Simulation summary

* VW₂Ru₉ (space group P4/mmm, tetragonal): DFT-r2SCAN V 3d PDOS at E_F (states/eV/V atom) 0.82, W 5d PDOS at E_F (states/eV/W atom) 0.44, Ru 4d PDOS at E_F (states/eV/Ru atom) 0.88
* PrFeSb₃ (space group Pbcm, orthorhombic): DFT-r2SCAN Pr 5d PDOS at E_F (states/eV/Pr atom) 0.24, Fe 3d PDOS at E_F (states/eV/Fe atom) 0.77, Sb 5s PDOS at E_F (states/eV/Sb atom) 0.029, Sb 5p PDOS at E_F (states/eV/Sb atom) 0.23
* La3CrC3 (space group Cmcm): DFT-r2SCAN La 5d PDOS at E_F (states/eV/La atom) 0.47, La 4f PDOS at E_F (states/eV/La atom) 0.045, Cr 3d PDOS at E_F (states/eV/Cr atom) 0.39, C 2p PDOS at E_F (states/eV/C atom) 0.096
* ZrCd₃ (space group Pm3̄m, cubic): DFT-r2SCAN Zr 4d PDOS at E_F (states/eV/Zr atom) 2.12, Cd 4d PDOS at E_F (states/eV/Cd atom) 0.015
* Pt₅Au (space group C2/m, monoclinic): DFT-r2SCAN Pt 5d PDOS at E_F (states/eV/Pt atom) 1.57, Au 5d PDOS at E_F (states/eV/Au atom) 0.34
* Nb₄Ru₅Ir (space group P1̄, triclinic): DFT-r2SCAN Nb 4d PDOS at E_F (states/eV/Nb atom) 0.50, Ru 4d PDOS at E_F (states/eV/Ru atom) 0.52, Ir 5d PDOS at E_F (states/eV/Ir atom) 0.38
* Sr2LaAu3 (space group Cmmm): DFT-r2SCAN Sr 4d PDOS at E_F (states/eV/Sr atom) 0.67, La 5d PDOS at E_F (states/eV/La atom) 1.07, La 4f PDOS at E_F (states/eV/La atom) 0.14, Au 5d PDOS at E_F (states/eV/Au atom) 0.070
* Rb₂Zn₃AcF₁₂ (space group R3̄m, rhombohedral): DFT-r2SCAN Zn 3d PDOS at E_F (states/eV/Zn atom) 0.90, Ac 6d PDOS at E_F (states/eV/Ac atom) 0.018, Ac 5f PDOS at E_F (states/eV/Ac atom) 0.010, F 2p PDOS at E_F (states/eV/F atom) 0.44
* CuAgZn5 (space group P4/mmm): DFT-r2SCAN Cu 3d PDOS at E_F (states/eV/Cu atom) 0.063, Ag 4d PDOS at E_F (states/eV/Ag atom) 0.043, Zn 3d PDOS at E_F (states/eV/Zn atom) 0.006
* Pt₇CuGe₂ (space group I4/mmm, tetragonal): DFT-r2SCAN Pt 5d PDOS at E_F (states/eV/Pt atom) 0.56, Cu 3d PDOS at E_F (states/eV/Cu atom) 0.22, Ge 4s PDOS at E_F (states/eV/Ge atom) 0.066, Ge 4p PDOS at E_F (states/eV/Ge atom) 0.25
* La2YAl (space group P4mm): DFT-r2SCAN La 5d PDOS at E_F (states/eV/La atom) 0.70, La 4f PDOS at E_F (states/eV/La atom) 0.092, Y 4d PDOS at E_F (states/eV/Y atom) 0.58, Al 3p PDOS at E_F (states/eV/Al atom) 0.41
* PdSeS (space group C2/m): DFT-r2SCAN Pd 4d PDOS at E_F (states/eV/Pd atom) 0.017, Se 4p PDOS at E_F (states/eV/Se atom) 0.051, S 3p PDOS at E_F (states/eV/S atom) 0.056
* FeCoP (space group P6̄2m, hexagonal): DFT-r2SCAN Fe 3d PDOS at E_F (states/eV/Fe atom) 0.15, Co 3d PDOS at E_F (states/eV/Co atom) 0.25, P 3p PDOS at E_F (states/eV/P atom) 0.032
* Cr₅S₄ (space group I4/m, tetragonal): DFT-r2SCAN Cr 3d PDOS at E_F (states/eV/Cr atom) 0.72, S 3p PDOS at E_F (states/eV/S atom) 0.27
* B2 PrMg: DFT-r2SCAN Pr 5d PDOS at E_F (states/eV/Pr atom) 1.73
* Ba₅PbI₄ (space group I4/m, tetragonal): r2SCAN+rVV10 Ba 5d PDOS at E_F (states/eV/Ba atom) 0.74, Pb 6s PDOS at E_F (states/eV/Pb atom) 0.003, Pb 6p PDOS at E_F (states/eV/Pb atom) 0.19, I 5p PDOS at E_F (states/eV/I atom) 0.035
* Sc2MnAl (space group P4/mmm): DFT-r2SCAN Sc 3d PDOS at E_F (states/eV/Sc atom) 0.71, Mn 3d PDOS at E_F (states/eV/Mn atom) 0.81, Al 3p PDOS at E_F (states/eV/Al atom) 0.28
* Sr₂CaAl (space group P4/mmm, tetragonal): DFT-r2SCAN Sr 4d PDOS at E_F (states/eV/Sr atom) 0.61, Ca 3d PDOS at E_F (states/eV/Ca atom) 0.58, Al 3p PDOS at E_F (states/eV/Al atom) 0.66
* NiRh₉Ir₂ (space group P4/mmm, tetragonal): DFT-r2SCAN Ni 3d PDOS at E_F (states/eV/Ni atom) 1.07, Rh 4d PDOS at E_F (states/eV/Rh atom) 1.05, Ir 5d PDOS at E_F (states/eV/Ir atom) 1.08
* BaIrGa₃ (space group Imma, orthorhombic): DFT-r2SCAN Ba 5d PDOS at E_F (states/eV/Ba atom) 0.14, Ir 5d PDOS at E_F (states/eV/Ir atom) 0.38, Ga 4s PDOS at E_F (states/eV/Ga atom) 0.028, Ga 4p PDOS at E_F (states/eV/Ga atom) 0.22
* CuMnSnSe₄ (space group Imma, orthorhombic): DFT-r2SCAN Cu 3d PDOS at E_F (states/eV/Cu atom) 0.20, Mn 3d PDOS at E_F (states/eV/Mn atom) 0.38, Sn 5s PDOS at E_F (states/eV/Sn atom) 0.069, Sn 5p PDOS at E_F (states/eV/Sn atom) 0.026, Se 4p PDOS at E_F (states/eV/Se atom) 0.31
* Ag4Au3Sn (space group Immm): DFT-r2SCAN Ag 4d PDOS at E_F (states/eV/Ag atom) 0.051, Au 5d PDOS at E_F (states/eV/Au atom) 0.082, Sn 5s PDOS at E_F (states/eV/Sn atom) 0.13, Sn 5p PDOS at E_F (states/eV/Sn atom) 0.59
* CaZr₂Pd₃ (space group P4/mmm, tetragonal): DFT-r2SCAN Ca 3d PDOS at E_F (states/eV/Ca atom) 0.44, Zr 4d PDOS at E_F (states/eV/Zr atom) 1.20, Pd 4d PDOS at E_F (states/eV/Pd atom) 0.21
* Sc₆CS₅ (space group C2/m, monoclinic): DFT-r2SCAN Sc 3d PDOS at E_F (states/eV/Sc atom) 0.73, C 2p PDOS at E_F (states/eV/C atom) 0.043, S 3p PDOS at E_F (states/eV/S atom) 0.053
* La2Pt4BiSb3 (space group P-4m2): DFT-r2SCAN La 5d PDOS at E_F (states/eV/La atom) 0.45, La 4f PDOS at E_F (states/eV/La atom) 0.091, Pt 5d PDOS at E_F (states/eV/Pt atom) 0.23, Bi 6s PDOS at E_F (states/eV/Bi atom) 0.031, Bi 6p PDOS at E_F (states/eV/Bi atom) 0.25, Sb 5s PDOS at E_F (states/eV/Sb atom) 0.032
* TiMn₄Pd₁₅ (space group P4/mmm, tetragonal): DFT-r2SCAN Ti 3d PDOS at E_F (states/eV/Ti atom) 0.64, Mn 3d PDOS at E_F (states/eV/Mn atom) 0.18, Pd 4d PDOS at E_F (states/eV/Pd atom) 0.67
* ScRuIn₂ (space group Cmcm, orthorhombic): DFT-r2SCAN Sc 3d PDOS at E_F (states/eV/Sc atom) 0.44, Ru 4d PDOS at E_F (states/eV/Ru atom) 0.43, In 5s PDOS at E_F (states/eV/In atom) 0.040, In 5p PDOS at E_F (states/eV/In atom) 0.27
* ScHfCu4 (space group P4/mmm): DFT-r2SCAN Sc 3d PDOS at E_F (states/eV/Sc atom) 0.31, Hf 5d PDOS at E_F (states/eV/Hf atom) 0.80, Cu 3d PDOS at E_F (states/eV/Cu atom) 0.056
* Zr₃Al (space group P6₃/mmc, hexagonal): DFT-r2SCAN Zr 4d PDOS at E_F (states/eV/Zr atom) 0.68, Al 3p PDOS at E_F (states/eV/Al atom) 0.18
* La₃Ge₄Si₂ (space group C2/m, monoclinic): DFT-r2SCAN La 5d PDOS at E_F (states/eV/La atom) 0.50, La 4f PDOS at E_F (states/eV/La atom) 0.19, Ge 4s PDOS at E_F (states/eV/Ge atom) 0.14, Ge 4p PDOS at E_F (states/eV/Ge atom) 0.37, Si 3p PDOS at E_F (states/eV/Si atom) 0.36
* Cs₂YPaS₄ (space group P2/m, monoclinic): r2SCAN+rVV10 Y 4d PDOS at E_F (states/eV/Y atom) 0.34, Pa 6d PDOS at E_F (states/eV/Pa atom) 0.83, Pa 5f PDOS at E_F (states/eV/Pa atom) 2.44, S 3p PDOS at E_F (states/eV/S atom) 0.042
* Zr₂CN (space group C2/c, monoclinic): DFT-r2SCAN Zr 4d PDOS at E_F (states/eV/Zr atom) 0.31, C 2p PDOS at E_F (states/eV/C atom) 0.10, N 2p PDOS at E_F (states/eV/N atom) 0.098